{"compound": "Ga vacancy with added H near the interface of pseudomorphic Al0.25Ga0.75N on GaN(0001)", "system": "4.2 Å into the Al0.25Ga0.75N from interface 1, the Ga face, (0001), of GaN against Al0.25Ga0.75N", "method": "TASK", "remark": "one site in one model; the same calculation in HSE06 missed its lab check", "(0/-1) charge transition level above the VBM of GaN [eV]": 0.76, "(-1/-2) charge transition level above the VBM of GaN [eV]": 1.18}
{"compound": "pristine monoclinic ZrO2(-111)", "system": "F atom (in F3S; bonded to S, and to Zr of the surface; F-S 1.81 Å, F-surface Zr 2.29 Å) of reacted SF4 (split into F3S (on O and Zr) and F (on Zr)), θ = 0.75 nm⁻²", "method": "PBEsol ΔSCF on r²SCAN+rVV10 geometries", "remark": "its lab check passed, but had no case like this; other products may be lower", "BE(F 1s) relative to E_vac of the surface prior to adsorption (single-line experimental calibration) [eV]": 690.87}
{"compound": "tetragonal TiSrO3", "system": "titanium-site molybdenum, total spin moment of 0 μB in the +2 charge state and 1 μB in the +1 charge state", "method": "HISS", "remark": "depends on the cell's size; may include a distortion of the host itself", "generalised configuration coordinate offset ΔQ between the +2 and +1 charge states [amu^½ Å]": 1.63, "largest shift in atomic position between the relaxed +2 and +1 charge states [Å]": 0.09}
{"compound": "one adsorbed Fe atom on an Pt(100) substrate", "method": "r²SCAN+rVV10", "nearest-neighbor Pt distance at the saddle point of the minimum-barrier hop [Å]": 2.30, "height above the topmost atom of the clean surface at the saddle point of the lowest-barrier hop [Å]": 1.76, "net Bader charge at the saddle point of the lowest-energy hopping path [e]": 0.80, "magnitude of the adatom's Hirshfeld magnetic moment (spin only) at the easiest hop's transition state [μB]": 3.78}
{"compound": "4H-SiC", "space_group": "P63mc, No. 186", "system": "defect pair of silicon-site magnesium and a silicon vacancy defect, Si_k–Si_k site pair, M(q = +1) = 1 μ_B, M(q = 0) = 0 μ_B", "method": "DFT-HSE06", "remark": "the spin is unsure; may be a broken-symmetry spin state; the same atoms are lower as another defect; such energies were too low in their lab check", "vertical emission energy for radiative capture of an electron by the defect in charge state +1 [eV]": 2.40, "vertical optical ionization energy, electron to the conduction band, initial charge state 0 [eV]": 3.14, "vertical valence-band-to-defect transition energy, initial charge +1 [eV]": 0.74}
{"compound": "hydroxylated α-Al2O3(0001), with 15.3 bridging OH per nm²", "system": "band of the O-H stretch of OH bonded to two Al (one mode per cell) at the reacting site after the step O-H* + (O)2HfCl2* → (O)3HfCl* + HCl (earlier: HfCl4 binds at O-H and loses Cl as HCl, then the grafted group loses Cl as HCl to another O-H), 1.4 nm² cell", "method": "r²SCAN+rVV10", "remark": "the product may have lower forms", "avg. bond length (stretching bonds) [Å]": 0.960, "Cartesian interatomic force constant along the bond [eV/Å²]": 50.0}
{"compound": "rutile SnO2", "space_group": "P42/mnm, No. 136", "system": "defect pair of oxygen-site nitrogen and oxygen-site nitrogen, charge +2, spin 1, about C1 symmetry, nucleus: Sn with 6 O at 2.04 to 2.07 Å, 4.58 Å from the atom with the most spin", "method": "PBEsol on HSE06 geometries", "remark": "the isotropic part lacks core polarization", "¹¹⁹Sn isotropic hyperfine parameter [MHz]": 12.8, "anisotropic part (A∥ − a)/2 of the ¹¹⁹Sn hyperfine interaction [MHz]": 0.47}
{"compound": "bare CoSi2(111), ending in a Si-Co-Si trilayer", "system": "surface Co atom (bonded to 7 Si, and to Cl of the adsorbate; 0.5 Å below the adsorbate-free surface's top heavy atom; one of 2 alike) beside intact adsorbed SnCl4, coverage 0.91 per nm²", "method": "RPBE ΔSCF on r²SCAN+rVV10 geometries", "remark": "its lab check passed, but had no case like this; partly dissociated, with a bond stretched by over 18%; its calibration, in a metal, may not carry over; at best metastable, as a reacted form is lower", "Co 2p3/2 core-level binding energy relative to EF (calibrated against one experimental peak) [eV]": 778.30}
{"compound": "zincblende ZnS", "system": "zinc-site silver, μi = μi(pure element) for every species", "method": "r²SCAN with HSE06 band edges", "remark": "not checked against measurements", "defect formation enthalpy with the Fermi energy at midgap [eV]": 2.00, "q minimizing the formation energy E_f(q) at EF = Eg/2 above the VBM [e]": -1}
{"compound": "2H-AlN", "system": "defect pair of aluminum-site scandium and a nitrogen self-interstitial, charge -3, Cs symmetry, local vibrational mode: the 2nd highest of 3, mostly of atoms other than the defect's N", "method": "DFT-r2SCAN", "harmonic wavenumber [cm⁻¹]": 1065, "harmonic frequency calculated in the 72-atom host supercell with one k-point [cm⁻¹]": 1050, "harmonic vibrational frequency with the defect's ¹⁴N replaced by ¹⁵N [cm⁻¹]": 1062, "harmonic vibrational wavenumber after ¹⁴N → ¹⁵N isotopic substitution of one N atom 2.32 Å from the defect's N [cm⁻¹]": 1036}
{"compound": "hydroxylated In2O3(111) surface of the bixbyite phase, with 3.4 bridging OH per nm²", "system": "reaction O-InMe2* + N2O → O-InMe(OMe)* + N2 (oxidant's insertion; following O-H* + InMe3 → O-InMe2* + CH4; the grafted In is bonded to one O and one OH of the surface), calculated in a cell of 1.78 square nanometers", "method": "transition-state theory on RPBE//r²SCAN+rVV10", "remark": "not checked against measurements", "lg(r/s⁻¹) per vacant site for reaction from the gas phase at 100 °C and 1 Torr": -24.3, "lg(r/s⁻¹) per vacant site for reaction from the gas phase at 200 °C and 1 Torr": -18.5, "lg(r/s⁻¹) per vacant site for reaction from the gas phase at 300 °C and 1 Torr": -14.6, "lg(r/s⁻¹) per vacant site for reaction from the gas phase at 400 °C and 1 Torr": -11.9}
{"compound": "Al3Cu2", "space_group": "P-3m1, No. 164", "system": "free-standing [0001] NW (diameter 0.43 nm), wire stoichiometry Al3Cu2, 5 atoms in the 1D unit cell, temperature 300 K, axial current flow", "method": "RPBE on rescaled r²SCAN geometries", "remark": "not checked against measurements", "ballistic Landauer conductance at μ − EF = -0.2 eV [G₀]": 0.973, "ballistic Landauer conductance at μ − EF = -0.1 eV [G₀]": 1.37, "ballistic Landauer conductance at μ − EF = +0.1 eV [G₀]": 1.97, "ballistic Landauer conductance at μ − EF = +0.2 eV [G₀]": 1.31}
{"compound": "hydroxylated monoclinic HfO2(001), with 7.6 bridging OH per nm²", "system": "Si atom (bonded to 4 Cl, and to O of the surface) of intact adsorbed SiCl4, coverage 0.95 per nm²", "method": "r²SCAN ΔSCF on r²SCAN+rVV10 geometries", "remark": "its lab check passed, but had no case like this", "BE(Si 2p3/2) relative to E_vac of the surface prior to adsorption (single-line experimental calibration) [eV]": 108.61}
{"compound": "H-capped Si(110) with H bonded 1:1 to the top-layer Si atoms", "system": "C atom (in C5H3F6O2; bonded to 2 C and O) of reacted hexafluoroacetylacetone (enol) (turned into C5H3F6O2 (with H from the slab, on Si)), θ = 0.80 nm⁻²", "method": "r²SCAN ΔSCF on r²SCAN+rVV10 geometries", "remark": "not checked against measurements; other products may be lower; less sure, as electrons probably drifted into a level that the hole pulls down", "C 1s binding energy shift relative to C bonded to O and 2 C in gas-phase Hhfac (heavy-atom neighbors at 1.31, 1.36 and 1.52 Å) [eV]": -2.52, "final-state (screening) part of the C 1s shift (relative to C bonded to O and 2 C in gaseous Hhfac, 1.31, 1.36 and 1.52 Å from its heavy neighbours) [eV]": -1.25}
{"compound": "180° (11-20) wall in R3c-structured LiNbO3", "system": "Y-wall, -3% biaxial strain in the plane normal to the polar axis", "method": "DFT-PBEsol", "wall width 2ξ of a tanh profile [Å]": 2.5}
{"compound": "elementary step Si3H8* + I* → SiH3SiH2SiH2* + HI* on hexagonal MoSi2(10-11) with Si termination", "method": "harmonic transition-state theory on optB88-vdW//rev-vdW-DF2", "remark": "the same calculation in rev-vdW-DF2 missed its lab check on barriers; the surface itself rearranges; the barrier may be too low, as DFT didn't follow the whole path", "log10 of the forward reaction rate per site in s⁻¹ at unit coverages and 200 °C": -2.1, "log10 of the forward reaction rate per site in s⁻¹ at unit coverages and 300 °C": 0.3, "log10 of the forward reaction rate per site in s⁻¹ at unit coverages and 400 °C": 1.9}
{"compound": "single Rh atom adsorbed at a close-packed step of Nb(110)", "method": "transition-state theory on RPBE with PBEsol's prefactor", "remark": "the same calculation in r2SCAN+rVV10 missed its lab check on barriers; the slab's magnetism may be an artefact", "rate constant k(25 °C) per path for hops along the step's lower edge [s⁻¹]": 59000, "rate constant k(100 °C) per path for hops along the step's lower edge [s⁻¹]": 1.9e+06, "rate constant k(250 °C) per path for hops along the step's lower edge [s⁻¹]": 1e+08, "rate constant k(400 °C) per path for hops along the step's lower edge [s⁻¹]": 9.5e+08}
{"compound": "α-cristobalite SiO2(101) surface with 4.9 single silanol groups per nm²", "system": "band of the bend of OH bonded to Si (mixed with the motion of the slab's own bonds; Si-O stretch of OH bonded to Si; 2 modes per cell) at the reacting site before the step O-HfCl3* + H2O → O-HfCl2(OH)* + HCl (earlier: HfCl4 binds at O-H and loses Cl as HCl), cell covering 1.6 square nanometres", "method": "DFT-PBEsol", "remark": "such values missed their lab check in r2SCAN+rVV10; less sure, as it couples to atoms that were held", "mean harmonic wavenumber weighted by IR intensity [cm⁻¹]": 848}
{"compound": "the reaction MoOI2* → MoI2* + O* on Si-terminated Mo5Si3(110)", "method": "optB88-vdW//rev-vdW-DF2", "remark": "the same calculation in rev-vdW-DF2 missed its lab check; the saddle has no imaginary mode on a rigid slab", "transition-state energy relative to the adsorbed reactant [eV]": 0.27}
{"compound": "clean GaAs(111)B-2×2", "system": "neutral S atom on As's site, 1.66 nm² cell", "method": "RPBE//r²SCAN+rVV10", "remark": "r2SCAN+rVV10 missed its lab check; includes a rearrangement of the surface", "E_seg(5→adatom) (negative = favourable) [eV]": 0.39, "segregation energy from the fifth atomic layer to a top-layer site that bears an adatom (negative if favourable) [eV]": -0.31}
{"compound": "amorphous In-Ga-Zn oxide (In:Ga:Zn = 1:3:6)", "system": "O atom (bonded to 2 Ga and 1 Zn; 2.92 Å from the defect) at an O vacancy (charge 0; the missing O was bonded to 4 Zn; nearest metals Zn at 1.6 Å, Zn at 1.8 Å, Zn at 1.8 Å, Zn at 2.9 Å and Zn at 3.1 Å)", "method": "LAK on r²SCAN geometries", "remark": "such values missed their lab check; a learned potential made the glass", "¹⁷O QCC (C_Q) [MHz]": 4.96}
{"compound": "Al2Cu", "space_group": "I4/mcm, No. 140", "system": "aluminum-site niobium, chemical potentials bounded by the elemental phases or spontaneous vacancy formation, competing compounds not considered", "method": "optB86b-vdW on r²SCAN geometries", "remark": "not checked against measurements", "Nb impurity formation energy in the Cu-rich limit, referenced to bulk Nb [eV]": 0.06, "Nb impurity formation energy in the Al-rich limit, referenced to bulk Nb [eV]": 0.30}
{"compound": "Mo(110)-(2×1) with 0.5 ML of O in threefold hollow sites", "system": "Cl atom (in ClMoO2; bonded to Mo) of the adsorbed product of the step MoO2Cl2 → MoO2Cl* + Cl*, θ = 0.89 nm⁻²", "method": "PBEsol ΔSCF on r²SCAN+rVV10 geometries", "remark": "not checked against measurements; the product may have lower forms", "ΔBE(Cl 2p3/2) vs. Cl bonded to Mo in MoO2Cl2(g) (adsorbate-free surface work function Φ added) [eV]": -3.22}
{"compound": "aqueous H2O2 oxidation of the Ge–H bond in the SiGe model cluster Ge(SiH3)(OH)2–H", "system": "multistep oxidation in 1 M etchant with 3 extra explicit solvent waters", "method": "ωB97M-V/C-PCM//B3LYP-D4", "remark": "this method missed its lab check; ωB97M-V's barriers for Ge and SiGe are far above those from measured etch rates", "Gibbs free energy barrier at 25 °C (largest rise from the reactants or any preceding minimum) [kJ mol⁻¹]": 147.3, "lg(k/s⁻¹) per bond from Eyring theory at 25 °C and c(etchant) = 1 mol/L": -13.0}
{"compound": "Si3H8(ads) → SiH3SiHSiH3(ads) + H(ads) on Si-terminated NiSi2(111), PF3-precovered at 1.7 nm⁻²", "system": "1.15 nm² of surface per periodic cell", "method": "RPBE//rev-vdW-DF2", "remark": "the reactant is unbound in this method, so this means little", "transition-state energy relative to the adsorbed reactant [eV]": 0.72}
{"compound": "2D SiS (monolayer, SnS prototype)", "system": "single-domain polarization reversal in a frozen cell, reaction coordinate s = path length in all-atom coordinates", "method": "r²SCAN+rVV10", "remark": "not checked against measurements; the gap closes away from the polar form, so it's sensitive to the k-mesh; the gap closes, so it's sensitive to the k-mesh", "energy at s = 0.29 Å relative to the initial state [meV per 4-atom cell]": 160.3, "energy at s = 0.59 Å relative to the initial state [meV per 4-atom cell]": 586.2, "energy at s = 0.96 Å relative to the initial state [meV per 4-atom cell]": 945.3, "energy at s = 1.65 Å relative to the initial state [meV per 4-atom cell]": 443.7, "energy at s = 2.25 Å relative to the initial state [meV per 4-atom cell]": 357.8}
{"compound": "hydroxylated β-Ga2O3(010), with 5.8 terminal OH and 5.8 bridging OH per nm²", "system": "O atom (in C4H13N2OSn; bonded to H and Sn, and to Ga of the surface) of the adsorbed product of the step O-Sn(NMe2)3* + H2O → O-Sn(NMe2)2(OH)* + HNMe2 (earlier: Sn(NMe2)4 binds at O-H and loses NMe2 as HNMe2), coverage 0.73 per nm²", "method": "HSE06 ΔSCF on r²SCAN+rVV10 geometries", "remark": "not checked against measurements; the product may have lower forms", "XPS chemical shift of O 1s vs. O bonded to 2 H in H2O(g) [eV]": -3.17}
{"compound": "bare GaAs(110)", "system": "Zr atom (bonded to 4 N, and to As of the surface) of intact adsorbed Zr(NMe2)4, coverage 0.74 per nm²", "method": "r²SCAN on r²SCAN+rVV10 geometries", "remark": "less sure, as electrons probably drifted into a level that the hole pulls down", "Zr Bader charge (core-hole state, incl. hole charge) [e]": 2.13, "number of electrons gained by the adsorbate on core-hole formation from Bader analysis, which overestimates the charge transfer": 0.41}
{"compound": "one Ar atom on free-standing graphene with a four-atom hole (one C and its three neighbours)", "system": "permeation TS", "method": "r²SCAN+rVV10", "out-of-plane distance from the sheet's midplane [Å]": 0.00, "in-plane offset d∥ relative to the defect center [Å]": 0.00, "net Bader charge of argon [e]": -0.02, "closest Ar···C contact distance between guest and sheet [Å]": 2.42, "hole enlargement (displacement away from the guest in the sheet plane, averaged over the nearest atoms) [Å]": 0.18, "maximal single-atom displacement in the host sheet [Å]": 0.23}
{"compound": "TS2 for cleavage of the Y–O bond of the Y2O3 model cluster Y(OH)F(H2O)-OY(OH)2(H2O) by HF in water", "system": "3 further explicit waters, etchant at 1 mol/L, a path on which the metal first binds the new group; at this point: Y-O breaks", "method": "B3LYP-D4/C-PCM", "r(Y–O_leaving) [Å]": 3.221, "absolute value of the imaginary frequency [cm⁻¹]": 82}
{"compound": "hydrolytic cleavage of the indium–phosphorus bond of the InP model compound In(OH)2(H2O)-PH2 by H3O⁺ in aqueous acid", "system": "3 additional explicit water molecules, 1 M etchant, hydrolysis", "method": "B3LYP-D4/C-PCM", "remark": "this method missed its lab check; the metal has fewer neighbors than in many solids, so may react far more easily than its film; the metal may hold too few waters; ωB97M-V's barriers on metals are below measured ones", "G(top) − G(bottom) at 25 °C for the two points that set the ωB97M-V barrier [kJ mol⁻¹]": 83.6}
{"compound": "H2 on Al/Ni-terminated NiAl(110) with 14.9 preadsorbed H atoms/nm²", "system": "0.94 nm² of surface per periodic cell", "method": "rev-vdW-DF2", "remark": "this method missed its lab check on clean surfaces", "ΔE_ads (negative for stable adsorption) [eV]": -0.10, "shift in adsorption energy vs. the clean surface (positive if weaker) [eV]": -0.06}